DFT results

Compound, Space group, Case, Functional, Remark, Result
A15 V3Sb, Pm-3n, r2SCAN structure, LAK + Boltzmann transport with a constant relaxation time, the same calculation in r2SCAN missed its lab check on Hall coefficients for a constant mean free path, "ordinary RH at 295 K (low-field limit, negative if electron-like) 7.06 ×10⁻¹⁰ m³/C"
BaNb4O6, #123, after r2SCAN structural relaxation, LAK + Boltzmann transport with a constant relaxation time, the same calculation in r2SCAN missed its lab check on Hall coefficients for a constant mean free path, "ordinary low-field Hall coefficient RH for B ∥ a at 295 K (negative for electrons) -3.54 ×10⁻¹⁰ m³/C; low-field ordinary RH (295 K, H ∥ c) 0.416 ×10⁻¹⁰ m³/C; low-field ordinary Hall constant at 295 K, averaged over field directions (positive if hole-like) -2.22 ×10⁻¹⁰ m³/C"
SrGa2, P6/mmm, -, RPBE + Boltzmann transport with electron-phonon scattering, the same calculation in r2SCAN missed its lab check on Hall coefficients for a constant mean free path; so anisotropic that a polycrystal's value can lie far from the mean, "ordinary low-field Hall coefficient RH for B ∥ a at 295 K (negative for electrons) -7.10 ×10⁻¹⁰ m³/C; low-field ordinary RH (295 K, H ∥ c) 11.6 ×10⁻¹⁰ m³/C; low-field ordinary Hall constant at 295 K, averaged over field directions (positive if hole-like) -0.869 ×10⁻¹⁰ m³/C"
Pd3Bi2Se2, #12, "structure relaxed with r2SCAN, axes chosen so that a > b > c", HSE06 + Boltzmann transport with a constant relaxation time, the same calculation in r2SCAN missed its lab check on Hall coefficients for a constant mean free path; the mean Hall coefficient's sign depends on the scattering that is assumed, "low-field ordinary Hall constant at 295 K, averaged over field directions (positive if hole-like) 2.84 ×10⁻¹⁰ m³/C"
Li5Sn2, #166, after r2SCAN structural relaxation, PBEsol + Boltzmann transport with a constant relaxation time, the same calculation in r2SCAN missed its lab check on Hall coefficients for a constant mean free path, "ordinary low-field Hall coefficient RH for B ∥ a at 295 K (negative for electrons) 3.63 ×10⁻¹⁰ m³/C; low-field ordinary RH (295 K, H ∥ c) 3.40 ×10⁻¹⁰ m³/C; low-field ordinary Hall constant at 295 K, averaged over field directions (positive if hole-like) 3.55 ×10⁻¹⁰ m³/C"
Li2Ca, Fd-3m, r2SCAN structure, LAK + Boltzmann transport with a constant relaxation time, the same calculation in r2SCAN missed its lab check on Hall coefficients for a constant mean free path, "ordinary RH at 295 K (low-field limit, negative if electron-like) -1.82 ×10⁻¹⁰ m³/C"
CaNiIn4, #63, "relaxed using the r2SCAN functional, a the shortest axis and b the longest", r²SCAN + spin-orbit coupling + Boltzmann transport with a constant mean free path, the same calculation in r2SCAN missed its lab check, "ordinary low-field Hall coefficient RH for B ∥ a at 295 K (negative for electrons) 0.938 ×10⁻¹⁰ m³/C; ordinary Hall effect (OHE) coefficient in a weak b-axis magnetic field at 295 K (negative for electrons) 1.18 ×10⁻¹⁰ m³/C; low-field ordinary RH (295 K, H ∥ c) 3.52 ×10⁻¹⁰ m³/C; low-field ordinary Hall constant at 295 K, averaged over field directions (positive if hole-like) 1.88 ×10⁻¹⁰ m³/C"
Pt3Bi2Se2, #199, after r2SCAN structural relaxation, LAK + Boltzmann transport with a constant mean free path, the same calculation in r2SCAN missed its lab check, "ordinary RH at 295 K (low-field limit, negative if electron-like) 1.85 ×10⁻¹⁰ m³/C"
Rh5Ge3, Pbam, "r2SCAN structure, axes c < a < b", PBEsol + Boltzmann transport with a constant relaxation time, the same calculation in r2SCAN missed its lab check on Hall coefficients for a constant mean free path; a component's sign depends on the scattering that is assumed, "ordinary low-field Hall coefficient RH for B ∥ a at 295 K (negative for electrons) -0.620 ×10⁻¹⁰ m³/C; ordinary Hall effect (OHE) coefficient in a weak b-axis magnetic field at 295 K (negative for electrons) 2.17 ×10⁻¹⁰ m³/C; low-field ordinary RH (295 K, H ∥ c) -0.051 ×10⁻¹⁰ m³/C; low-field ordinary Hall constant at 295 K, averaged over field directions (positive if hole-like) 0.500 ×10⁻¹⁰ m³/C"
La2Rh2In, P4/mbm, r2SCAN structure, r²SCAN + Boltzmann transport with a constant relaxation time, this method missed its lab check on Hall coefficients for a constant mean free path, "ordinary low-field Hall coefficient RH for B ∥ a at 295 K (negative for electrons) -6.74 ×10⁻¹⁰ m³/C; low-field ordinary RH (295 K, H ∥ c) -18.7 ×10⁻¹⁰ m³/C; low-field ordinary Hall constant at 295 K, averaged over field directions (positive if hole-like) -10.7 ×10⁻¹⁰ m³/C"
TaNiGe, #62, "DFT-r2SCAN optimised structure, b0 < a0 < c0", PBEsol + Boltzmann transport with a constant relaxation time, the same calculation in r2SCAN missed its lab check on Hall coefficients for a constant mean free path; a component's sign depends on the scattering that is assumed, "ordinary low-field Hall coefficient RH for B ∥ a at 295 K (negative for electrons) 3.29 ×10⁻¹⁰ m³/C; ordinary Hall effect (OHE) coefficient in a weak b-axis magnetic field at 295 K (negative for electrons) 2.30 ×10⁻¹⁰ m³/C; low-field ordinary RH (295 K, H ∥ c) -0.821 ×10⁻¹⁰ m³/C; low-field ordinary Hall constant at 295 K, averaged over field directions (positive if hole-like) 1.59 ×10⁻¹⁰ m³/C"
CsCl-type LiHg, Pm-3m, r2SCAN structure, HSE06 + Boltzmann transport with a constant relaxation time, the same calculation in r2SCAN missed its lab check on Hall coefficients for a constant mean free path, "ordinary RH at 295 K (low-field limit, negative if electron-like) -0.865 ×10⁻¹⁰ m³/C"
Ta4AlC3 MAX phase, -, after r2SCAN structural relaxation, PBEsol + Boltzmann transport with a constant mean free path, the same calculation in r2SCAN missed its lab check, "ordinary low-field Hall coefficient RH for B ∥ a at 295 K (negative for electrons) -9.94 ×10⁻¹⁰ m³/C; low-field ordinary RH (295 K, H ∥ c) 0.040 ×10⁻¹⁰ m³/C; low-field ordinary Hall constant at 295 K, averaged over field directions (positive if hole-like) -6.61 ×10⁻¹⁰ m³/C"
body-centered cubic lithium, -, after r2SCAN structural relaxation, r²SCAN + Boltzmann transport with a constant mean free path, this method missed its lab check, "ordinary RH at 295 K (low-field limit, negative if electron-like) -1.31 ×10⁻¹⁰ m³/C"
ZrBe5, #191, after r2SCAN structural relaxation, LAK + Boltzmann transport with a constant relaxation time, the same calculation in r2SCAN missed its lab check on Hall coefficients for a constant mean free path, "ordinary low-field Hall coefficient RH for B ∥ a at 295 K (negative for electrons) 7.02 ×10⁻¹⁰ m³/C; low-field ordinary RH (295 K, H ∥ c) 11.6 ×10⁻¹⁰ m³/C; low-field ordinary Hall constant at 295 K, averaged over field directions (positive if hole-like) 8.55 ×10⁻¹⁰ m³/C"
Li2CdSn, #225, -, RPBE + Boltzmann transport with electron-phonon scattering, the same calculation in r2SCAN missed its lab check on Hall coefficients for a constant mean free path; the lattice has imaginary phonons at 295 K in one or more functionals; may not be converged, "ordinary RH at 295 K (low-field limit, negative if electron-like) -0.013 ×10⁻¹⁰ m³/C"
Pd5ZnP, #123, after r2SCAN structural relaxation, LAK + Boltzmann transport with a constant mean free path, the same calculation in r2SCAN missed its lab check, "ordinary low-field Hall coefficient RH for B ∥ a at 295 K (negative for electrons) 3.50 ×10⁻¹⁰ m³/C; low-field ordinary RH (295 K, H ∥ c) -0.100 ×10⁻¹⁰ m³/C; low-field ordinary Hall constant at 295 K, averaged over field directions (positive if hole-like) 2.30 ×10⁻¹⁰ m³/C"
SrNiIn4, #63, "relaxed using the r2SCAN functional, a the shortest axis and b the longest", r²SCAN + Boltzmann transport with a constant mean free path, "this method missed its lab check; the bands' parts of the mean Hall coefficient nearly cancel, so unequal scattering could change even its sign", "ordinary low-field Hall coefficient RH for B ∥ a at 295 K (negative for electrons) -1.37 ×10⁻¹⁰ m³/C; ordinary Hall effect (OHE) coefficient in a weak b-axis magnetic field at 295 K (negative for electrons) 0.220 ×10⁻¹⁰ m³/C; low-field ordinary RH (295 K, H ∥ c) 2.06 ×10⁻¹⁰ m³/C; low-field ordinary Hall constant at 295 K, averaged over field directions (positive if hole-like) 0.303 ×10⁻¹⁰ m³/C"
orthorhombic copper(II) sulfide, #63, "structure optimized with r2SCAN, axes chosen so that c > b > a", PBEsol + Boltzmann transport with a constant relaxation time, the same calculation in r2SCAN missed its lab check on Hall coefficients for a constant mean free path; so anisotropic that a polycrystal's value can lie far from the mean, "ordinary low-field Hall coefficient RH for B ∥ a at 295 K (negative for electrons) 2.63 ×10⁻¹⁰ m³/C; ordinary Hall effect (OHE) coefficient in a weak b-axis magnetic field at 295 K (negative for electrons) 3.92 ×10⁻¹⁰ m³/C; low-field ordinary RH (295 K, H ∥ c) 6.61 ×10⁻¹⁰ m³/C; low-field ordinary Hall constant at 295 K, averaged over field directions (positive if hole-like) 4.38 ×10⁻¹⁰ m³/C"
cubic CsHgCl3, #221, after r2SCAN structural relaxation, PBEsol + Boltzmann transport with a constant mean free path, "the same calculation in r2SCAN missed its lab check; without dispersion, so weakly bound layers or chains may lie too far apart; its Fermi surface is small, so slight doping could change this greatly; it has a gap, or nearly one, in some functional, so may be no metal; may not be converged", "ordinary RH at 295 K (low-field limit, negative if electron-like) 77.4 ×10⁻¹⁰ m³/C"
KGa, #62, r2SCAN-optimized geometry with lattice parameters b < c < a, HSE06 + Boltzmann transport with a constant mean free path, "the same calculation in r2SCAN missed its lab check; this method found a gap on its coarse mesh, which may be false; the mean Hall coefficient's sign depends on the scattering that is assumed; may not be converged; so anisotropic that a polycrystal's value can lie far from the mean; numerically unsure, as it hardly conducts in one direction", "ordinary low-field Hall coefficient RH for B ∥ a at 295 K (negative for electrons) -7.89 ×10⁻¹⁰ m³/C; ordinary Hall effect (OHE) coefficient in a weak b-axis magnetic field at 295 K (negative for electrons) -65.4 ×10⁻¹⁰ m³/C; low-field ordinary RH (295 K, H ∥ c) 22.9 ×10⁻¹⁰ m³/C; low-field ordinary Hall constant at 295 K, averaged over field directions (positive if hole-like) -16.8 ×10⁻¹⁰ m³/C"
TaPtTe5, #63, "structure optimized with r2SCAN, axes chosen so that c > b > a", r²SCAN + spin-orbit coupling + Boltzmann transport with a constant mean free path, "the same calculation in r2SCAN missed its lab check; without dispersion, so weakly bound layers or chains may lie too far apart; so anisotropic that a polycrystal's value can lie far from the mean", "ordinary low-field Hall coefficient RH for B ∥ a at 295 K (negative for electrons) 15.3 ×10⁻¹⁰ m³/C; ordinary Hall effect (OHE) coefficient in a weak b-axis magnetic field at 295 K (negative for electrons) 12.1 ×10⁻¹⁰ m³/C; low-field ordinary RH (295 K, H ∥ c) 2.39 ×10⁻¹⁰ m³/C; low-field ordinary Hall constant at 295 K, averaged over field directions (positive if hole-like) 9.91 ×10⁻¹⁰ m³/C"
L12 Al3Lu, #221, after r2SCAN structural relaxation, LAK + Boltzmann transport with a constant mean free path, the same calculation in r2SCAN missed its lab check, "ordinary RH at 295 K (low-field limit, negative if electron-like) -0.579 ×10⁻¹⁰ m³/C"
ScPt2Si, #63, "relaxed using the r2SCAN functional, a the shortest axis and b the longest", r²SCAN + Boltzmann transport with a constant mean free path, "this method missed its lab check; a component's sign depends on the scattering that is assumed; the bands' parts of the mean Hall coefficient nearly cancel, so unequal scattering could change even its sign; so anisotropic that a polycrystal's value can lie far from the mean", "ordinary low-field Hall coefficient RH for B ∥ a at 295 K (negative for electrons) -4.92 ×10⁻¹⁰ m³/C; ordinary Hall effect (OHE) coefficient in a weak b-axis magnetic field at 295 K (negative for electrons) 2.73 ×10⁻¹⁰ m³/C; low-field ordinary RH (295 K, H ∥ c) 3.10 ×10⁻¹⁰ m³/C; low-field ordinary Hall constant at 295 K, averaged over field directions (positive if hole-like) 0.303 ×10⁻¹⁰ m³/C"
La2Ni2In, #127, after r2SCAN structural relaxation, PBEsol + Boltzmann transport with a constant mean free path, the same calculation in r2SCAN missed its lab check; the mean Hall coefficient's sign depends on the scattering that is assumed, "ordinary low-field Hall coefficient RH for B ∥ a at 295 K (negative for electrons) 2.10 ×10⁻¹⁰ m³/C; low-field ordinary RH (295 K, H ∥ c) 1.30 ×10⁻¹⁰ m³/C; low-field ordinary Hall constant at 295 K, averaged over field directions (positive if hole-like) 1.83 ×10⁻¹⁰ m³/C"
LuAuSi, #187, after r2SCAN structural relaxation, r²SCAN + spin-orbit coupling + Boltzmann transport with a constant relaxation time, the same calculation in r2SCAN missed its lab check on Hall coefficients for a constant mean free path; the mean Hall coefficient's sign depends on the scattering that is assumed, "ordinary low-field Hall coefficient RH for B ∥ a at 295 K (negative for electrons) 30.0 ×10⁻¹⁰ m³/C; low-field ordinary RH (295 K, H ∥ c) 82.2 ×10⁻¹⁰ m³/C; low-field ordinary Hall constant at 295 K, averaged over field directions (positive if hole-like) 47.4 ×10⁻¹⁰ m³/C"
titanium diarsenide, #58, "geometry optimized at the r²SCAN level, axis convention c < a < b", PBEsol + Boltzmann transport with a constant mean free path, the same calculation in r2SCAN missed its lab check; so anisotropic that a polycrystal's value can lie far from the mean, "ordinary low-field Hall coefficient RH for B ∥ a at 295 K (negative for electrons) -4.34 ×10⁻¹⁰ m³/C; ordinary Hall effect (OHE) coefficient in a weak b-axis magnetic field at 295 K (negative for electrons) -0.014 ×10⁻¹⁰ m³/C; low-field ordinary RH (295 K, H ∥ c) -36.8 ×10⁻¹⁰ m³/C; low-field ordinary Hall constant at 295 K, averaged over field directions (positive if hole-like) -13.7 ×10⁻¹⁰ m³/C"
ZrRhGe, #62, "DFT-r2SCAN optimised structure, b0 < a0 < c0", LAK + Boltzmann transport with a constant mean free path, the same calculation in r2SCAN missed its lab check, "ordinary low-field Hall coefficient RH for B ∥ a at 295 K (negative for electrons) -1.53 ×10⁻¹⁰ m³/C; ordinary Hall effect (OHE) coefficient in a weak b-axis magnetic field at 295 K (negative for electrons) 2.05 ×10⁻¹⁰ m³/C; low-field ordinary RH (295 K, H ∥ c) 1.45 ×10⁻¹⁰ m³/C; low-field ordinary Hall constant at 295 K, averaged over field directions (positive if hole-like) 0.655 ×10⁻¹⁰ m³/C"
Li2PtGa, F-43m, r2SCAN structure, r²SCAN + Boltzmann transport with a constant mean free path, "this method missed its lab check; the mean Hall coefficient's sign depends on the scattering that is assumed; the bands' parts of the mean Hall coefficient nearly cancel, so unequal scattering could change even its sign", "ordinary RH at 295 K (low-field limit, negative if electron-like) -0.272 ×10⁻¹⁰ m³/C"
Na2CdPb, #216, after r2SCAN structural relaxation, r²SCAN + Boltzmann transport with a constant mean free path, "this method missed its lab check; the bands' parts of the mean Hall coefficient nearly cancel, so unequal scattering could change even its sign", "ordinary RH at 295 K (low-field limit, negative if electron-like) -18.7 ×10⁻¹⁰ m³/C"
HgCd2, #139, after r2SCAN structural relaxation, HSE06 + Boltzmann transport with a constant relaxation time, the same calculation in r2SCAN missed its lab check on Hall coefficients for a constant mean free path; the mean Hall coefficient's sign depends on the scattering that is assumed, "ordinary low-field Hall coefficient RH for B ∥ a at 295 K (negative for electrons) -0.157 ×10⁻¹⁰ m³/C; low-field ordinary RH (295 K, H ∥ c) -0.684 ×10⁻¹⁰ m³/C; low-field ordinary Hall constant at 295 K, averaged over field directions (positive if hole-like) -0.333 ×10⁻¹⁰ m³/C"
LaPd2Sb2, #129, after r2SCAN structural relaxation, PBEsol + Boltzmann transport with a constant relaxation time, the same calculation in r2SCAN missed its lab check on Hall coefficients for a constant mean free path, "ordinary low-field Hall coefficient RH for B ∥ a at 295 K (negative for electrons) 5.86 ×10⁻¹⁰ m³/C; low-field ordinary RH (295 K, H ∥ c) -2.54 ×10⁻¹⁰ m³/C; low-field ordinary Hall constant at 295 K, averaged over field directions (positive if hole-like) 3.06 ×10⁻¹⁰ m³/C"